Calculated properties

Crystal  Symmetry  Case  Method  Remark  Result
niobium nitride NbN  Fm-3m, cubic  pulled along [100] under a steady isostatic pressure of 8 GPa, otherwise free to deform, stress and strain zeroed after pressurization  r2SCAN meta-GGA  in r2SCAN the structure is unstable, or nearly so, even before it's strained  strain enthalpy at 1% tensile strain 2.3 meV per atom; strain enthalpy at 2.5% tensile strain 13.1 meV per atom; strain enthalpy at 5% tensile strain 46.3 meV per atom; strain enthalpy at 7.5% tensile strain 91.9 meV per atom; strain enthalpy at 10% tensile strain 144.3 meV per atom; strain enthalpy at 12.5% tensile strain 200.3 meV per atom
ZnO:Mn (P6_3mc, N_Mn = 5.9×10²⁰ cm⁻³, substitutional on 1.39% of the Zn sublattice)  -  periodic neutral impurities, r2SCAN lattice of the undoped host, spin-orbit coupling neglected  TASK on r²SCAN geometries  not checked against measurements  conduction electron group velocity as a fraction of the undoped band's at the filling level for one electron per dopant atom, corrected for folding by the dopant superlattice 1; spectral weight of the unfolded conduction band at the hypothetical EF for n = N_dopant 100 %; Mn character of the CB (at EF for 1 e⁻ per dopant) 0.5 %; site-projected conduction-band weight (replaced atom, before doping, at the level reached with one electron per dopant) 0.7 %
MgO  Fm-3m  B on Mg's site next to Li on Mg's site, charge -1, spin 1/2, about Cs symmetry, nucleus: O with 1 B at 1.51 Å, 4 Mg at 2.07 to 2.33 Å and 1 Li at 2.13 Å, 1.51 Å from the atom with the most spin, mean of 2 alike  r²SCAN on HSE06 geometries  in a test radical the isotropic part was over 25% off the all-electron value  ¹⁷O Fermi contact term -68.0 MHz; ¹⁷O dipolar hyperfine coupling T (A∥ = a_iso + 2T) -7.02 MHz
Sb-doped 2H-WS2 (P63/mmc, 6.25% of S sites substituted, 2.3×10²¹ cm⁻³)  -  bulk, neutral dopants in a periodic supercell, pristine r2SCAN+rVV10 lattice constants, 3m site symmetry  r²SCAN+rVV10  not checked against measurements  mean bond distance between the antimony atom and its first neighbours 2.752 Å; off-site displacement of the antimony atom 0.39 Å; magnetic moment per dopant atom 0.56 μ_B; average bond length of the replaced host atom before doping 2.409 Å
aqueous cleavage of the Si-Si bond of SiH3-SiH3 (a cluster model of silicon) by water  -  pure water, 4 explicit water molecules added, via the associative pathway  r²SCAN-D4/SMD//B3LYP-D4  this method missed its lab check; in ωB97M-V/SMD it lies below a neighboring minimum, so is no barrier from that side  G_rel of the 1st TS (Si–O formation with 2-fold H transfer, 25 °C, separated reactants as reference) 98.0 kJ mol⁻¹
initially bare monoclinic HfO2(-111), after adding 10.7 HCl per nm²  -  one impact of a neutral 25 eV Ar atom, normal incidence, impact parameters 1.65 Å to Cl (1.4 Å deep) and 0.67 Å to H (4.0 Å deep), slab at 0 K, depth measured from the topmost host atom, positive inward  r²SCAN molecular dynamics  the total energy wasn't well conserved; one trajectory, not a mean  lattice kinetic energy of the slab at time 36.9 fs 0.16 eV; lattice kinetic energy of the slab at time 42.9 fs 0.19 eV; lattice kinetic energy of the slab at time 79.1 fs 5.45 eV; lattice kinetic energy of the slab at time 183.7 fs 8.42 eV; lattice kinetic energy of the slab at time 365.9 fs 7.52 eV; lattice kinetic energy of the slab at time 504 fs 6.15 eV
near-interface V_Si at SiO2/4H-SiC(1-100)  -  4H-SiC side of interface 1, depth 1.9 Å, site with 4 C neighbors  HSE06 hybrid DFT  one site in one model; shallow levels aren't counted; the defect moves or rebonds away from this site; its rebonding leaves an atom further out short of a bond; a broken-symmetry spin state  stable charge state in the p-type limit (EF at the top of the 4H-SiC valence band) 2 e; q(EF = EC), 4H-SiC -3 e
Ge(100)-(2×1), with one H on each dimer atom, after replacing 1.6 H per nm² by F  -  removal of one surface atom as GeF(g), 1.28 nm² cell  HSE06//r²SCAN+rVV10  not checked against measurements; an upper bound  ΔE_removal at the most favorable site found, with any ligands drawn from the surface 4.83 eV